DFT results

compound & symmetry & system & theory & remark & result \\
\hline
a shorted capacitor of polar (Pca21) Hf0.5Zr0.5O2 (001) between Si-ended WSi2(001) electrodes & - & 8 cation planes thick, ordered alloy, tetragonal WSi2 strained to fit the film, abrupt single-domain model, polarization counted from cubic fluorite, at the interface that the polarization points away from & r2SCAN+rVV10 & not checked against measurements & interfacial separation (outermost film cations to first electrode plane) 2.71 Å; first-layer buckling of the electrode 0.29 Å; Q_Bader/A of the electrode's nearer half 4.65 e/nm²; average net charge on the film's outermost oxygen atoms from Bader analysis -1.50 e; Δz_max of the film's O beyond its outermost cations 1.84 Å \\
CH₃Cl/Mo(111) adsorption system & - & - & detailed balance with unit sticking on optB88-vdW//rev-vdW-DF2 & the same calculation in rev-vdW-DF2 missed its lab check on binding energies & desorption rate constant at 200 °C, log10(k/s⁻¹) 8.4; desorption rate constant at 300 °C, log10(k/s⁻¹) 9.4; desorption rate constant at 400 °C, log10(k/s⁻¹) 10.1 \\
isolated Pb atom on suspended pristine graphene & - & - & r2SCAN+rVV10 & not checked against measurements & penetration barrier through the sheet from the landing site 13.05 eV \\
charge-compensated Gd-doped tetragonal Hf₀.₅Zr₀.₅O₂ (P42/nmc) with Gd on 6.25% of cation sites and vacancies on 1.56% of O sites & - & stress-free, one quasi-random Hf15Zr15Gd2O63 cell & r2SCAN+rVV10 & not checked against measurements; the tetragonal cell is distorted, and is tetragonal only on average; the atoms moved further after the cell was relaxed, which leaves some stress; 4f levels left out & theoretical band gap (counting any defect levels) 4.56 eV \\
monoclinic (P21/c) HfO2 with N on 3.12% of the anion sites and compensating vacancies on 1.56% of the O sites & - & clamped to the polar phase's (111) plane at -2% biaxial strain, in its own lowest orientation, Hf32O61N2 cell & r2SCAN+rVV10 & the monoclinic phase is strongly distorted & average transverse effective charge Z*_T of Hf 5.14 e; average transverse effective charge Z*_T of N -3.09 e; average transverse effective charge Z*_T of O -2.59 e \\
InGaZnO₄ quenched into the amorphous state at 3 K ps⁻¹ & - & O atom (bonded to 2 In, 1 Ga and 1 Zn; 2.99 Å from the defect) at an O vacancy (charge +2; the missing O was bonded to 2 In and 2 Ga; nearest metals Ga at 2.0 Å, Ga at 2.3 Å, In at 2.5 Å, In at 2.5 Å and Ga at 3.0 Å) & HSE06 on r2SCAN geometries & such values missed their lab check; a learned potential made the glass & ¹⁷O quadrupolar coupling constant C_Q -1.33 MHz \\
α-cristobalite SiO2(101) with 4.9 single silanols per nm² & - & Zr atom (in C7H13N2Zr; bonded to 2 N and 5 C, and to O of the surface) of the adsorbed product of the step O-Zr(C5H5)(NMe2)2* + NH3 → O-Zr(C5H5)(NH2)(NMe2)* + HNMe2 (earlier: ZrCp(NMe2)3 binds at O-H and loses NMe2 as HNMe2), coverage 0.61 per nm² & r2SCAN on r2SCAN+rVV10 geometries & the product may have lower forms & Bader atomic charge q(Zr) in the electronic ground state 2.36 e; final-state Bader charge of Zr, including the core-hole charge 2.28 e; Bader electrons gained by the adsorbate upon core-hole creation (overestimates the charge transfer) 0.21 \\
rhombohedral YOF & R-3m & S on O's site & r2SCAN with HSE06 band edges & a charge may not be stable; the carriers may be the host's own; the host's gap may be too narrow; the carriers probably lie mostly on the host's atoms & charge-state transition level (−2/−3) referenced to the VBM 6.41 eV; charge-state transition level (−2/−3) under the CBM 0.23 eV; charge-state transition level (−3/−4) referenced to the VBM 6.64 eV; charge-state transition level (−3/−4) under the CBM 0.00 eV \\
bismuth-doped Si₃Ge (P-4m2) with [Bi_Ge] = 1.5×10²¹ cm⁻³ (12.5% of that sublattice) & - & ordered alloy, periodic array of neutral dopants, at the undoped r2SCAN lattice, no spin-orbit coupling & r2SCAN meta-GGA & not checked against measurements; the sampled k-points may miss some valleys & E_F relative to the CB edge (undoped host, equal number of excess electrons, jellium countercharge) 0.534 eV \\
the reaction Al(C2H5)3* → Al(C2H5)2* + C2H5* on Al/Ni-terminated NiAl(110) precovered with 2.1 CH2CHCH2 per nm² & - & 0.94 nm² cell & optB88-vdW//rev-vdW-DF2 & the same calculation in rev-vdW-DF2 missed its lab check on clean surfaces' barriers; only an estimate, as no saddle converged & E_TS − E_IS, with the adsorbed reactant as initial state 0.26 eV; transition-state energy referenced to the vapour-phase reactant -0.99 eV; E_TS(covered) − E_TS(clean), both relative to the gas phase -0.01 eV \\
O-deficient site (V_O) with added N close to the a-HfO₂/a-In₂O₃ interface & - & 5.4 Å into the amorphous HfO2 from interface 1 & HSE06 hybrid DFT & one site in one model & total spin moment in charge state +3 2 μB; shortest bond length of the N atom, to O, charge state +3 1.212 Å; IAO charge of the N atom, charge state +3 -0.16 e; Hirshfeld spin moment of the N atom carrying the most spin, charge state +3 0.88 μB \\
Sn(iPr)(NMe2)3 adsorbed on bare Cu(111) & - & coverage 0.67 per nm², intact & r2SCAN+rVV10 & partly dissociated, with a bond stretched by over 18%; at best metastable, as a reacted form is lower in r2SCAN+rVV10 & E_def(surface) 0.22 eV; E_def(adsorbate) 3.09 eV; adsorbate-surface interaction energy relative to the deformed fragments -5.59 eV; dispersion component of the adsorption energy from the nonlocal correlation functional -1.18 eV \\
clean W(110) & - & HfCl4 adsorbed on a full inhibitor layer of diethyl disulfide (bound by Et2S2 → 2 C2H5S*; 2.7 per nm²), less one molecule per cell,, 1.48 nm² cell & optB88-vdW//r2SCAN+rVV10 & not checked against measurements; it binds more strongly between the inhibitors & molecular ΔE_ads (negative for binding) -0.71 eV \\
2H-MoTe₂ (monolayer, free-standing), defect: adjacent V_Mo + V_Te & - & - & rev-vdW-DF2 & not checked against measurements & formation energy when neutral (from bcc Mo and solid Te) 4.31 eV; formation energy at q = 0 under molybdenum-rich conditions 4.05 eV; formation energy at q = 0 under tellurium-rich conditions 3.78 eV \\
free pair of neutral vanadium and nickel atoms & - & lowest electronic state found & scalar-relativistic r2SCAN & - & highest occupied molecular orbital energy at a separation of 1.8 Å -3.50 eV; highest occupied molecular orbital energy at a separation of 2 Å -3.43 eV \\
In–O bond cleavage in In(OH)₂(H₂O)-OIn(OH)₂(H₂O) (In₂O₃ cluster model) by HF₂⁻ and NH₄⁺ in aqueous solution & - & 3 further explicit waters, etchant at 1 mol/L, its parts already together, a path on which the metal first binds the new group & ωB97M-V/C-PCM//B3LYP-D4 & this method missed its lab check; the change with temperature is unreliable; rough, as its top isn't a saddle; the metal has fewer neighbors than in many solids, so may react far more easily than its film; the metal may hold too few waters; ωB97M-V's barriers on metals are below measured ones; forms with a further bridge, which can be much lower, were left out & common logarithm of the transition-state theory (TST) rate per bond per second with 1 molar pre-associated etchant at 80 °C 4.2 \\
amorphous In-Ga-Zn-O (In:Ga:Zn = 5:1:3) & - & O atom (bonded to 3 In and 1 Zn; 3.62 Å from the defect) at interstitial H (charge +1; as a hydroxyl; nearest metals Zn at 2.4 Å, In at 2.7 Å, In at 2.9 Å, In at 2.9 Å and In at 2.9 Å) & HSE06 on r2SCAN geometries & such values missed their lab check; a learned potential made the glass; includes a lasting rearrangement of the glass & ¹⁷O quadrupolar coupling constant C_Q 3.02 MHz \\
(Ba, F) co-doped anatase TiO₂ (1 Ba_Ti + 2 F_O in 8 f.u.) & - & lowest arrangement found, stress-free, space group P-42m & r2SCAN+rVV10 & not checked against measurements & mean distance between titanium and its coordinating neighbours 1.925 Å; effective coordination number (ECN) of titanium 5.7; mean distance between barium and its coordinating neighbours 2.594 Å; effective coordination number (ECN) of barium 6 \\
FeSi-type PtAl & - & r2SCAN structure & r2SCAN + SOC & - & areal ballistic conductance for transport normal to the (001) plane 0.188 ×10¹⁵ S/m²; areal ballistic conductance for transport normal to the (110) plane 0.190 ×10¹⁵ S/m²; areal ballistic conductance for transport normal to the (111) plane 0.194 ×10¹⁵ S/m² \\
clean m-HfO₂(1̄11) & - & C atom (bonded to H and 2 C, and to Hf of the surface) of intact adsorbed acetylacetone (enol), coverage 0.76 per nm² & PBEsol ΔSCF on r2SCAN+rVV10 geometries & its lab check passed, but had no case like this; at best metastable, as a reacted form is lower & C 1s core-level binding energy (CLBE, from the surface's pre-adsorption vacuum level, aligned to one measured peak) 289.48 eV \\
gaseous GaCl2(OiPr) & - & - & PBE0-D3(BJ) & - & shortest Ga–Cl bond distance between the central atom and a ligand 2.103 Å; longest Ga-Cl bond length, centre to ligand 2.118 Å; Ga-O bond length (central atom to ligand) 1.750 Å; intrinsic atomic orbital (IAO) charge of the central Ga atom 0.97 e; Bader charge of the central Ga atom 1.71 e \\
H/Si(100)-(2×1) (1 H per dimer atom) + HCl (2.5 nm⁻²) & - & recoil ejection of H from the surface, kick along the outward normal to the H atom, which has 1 H-Si bond to the surface and lies 0.32 Å below the highest atom, 1.18 nm² cell at 0 K & r2SCAN+rVV10 on r2SCAN geometries & the same calculation in r2SCAN missed its lab check on differences between elements' cohesive energies & rigid dissociation energy for loss of neutral H (no atoms relaxed) 3.73 eV \\
α-Si₃N₄ & - & interstitial manganese (Mnᵢ) & r2SCAN with HSE06 band edges & a lower state may be missing; a further charge may be stable & highest stable charge state 2 e; q_min (lowest stable charge state) -4 e \\
HfZrO4 & Pc & C on O's site next to a vacancy of O, polar orthorhombic phase, Hf and Zr in alternate (001) planes, charge -1, spin 1/2, on the O site with 1 Hf and 2 Zr at a mean 2.11 Å and the O site with 2 Hf and 2 Zr at a mean 2.19 Å, about C1 symmetry, nucleus: O with 2 Zr at 2.06 to 2.20 Å and 1 Hf at 2.09 Å, 3.73 Å from the atom with the most spin & DD-PBE0 on HSE06 geometries & this charge is never the stable one & a_iso(¹⁷O) -7.19 MHz; oxygen-17 anisotropic hyperfine constant b, defined by A∥ = a + 2b -2.45 MHz; ¹⁷O C_Q 1.47 MHz; Voronoi spin population of the atom 0.038 electrons \\